DFT results

## SrBe2PAs (space group I4mm)
LDA results
ΔE_f: -0.70 eV atom⁻¹

## Mg6CuAl (space group Amm2)
PBEsol results
ΔE_f: 0.04 eV atom⁻¹

## ordered Al₀.₇₅In₀.₂₅Se₂ (space group Cm)
rVV10 results
ΔE_f: -0.52 eV atom⁻¹

## ZrTa3Si3GeTe4 (space group Cm)
HSE06+D3(BJ) results
ΔE_f: -0.60 eV atom⁻¹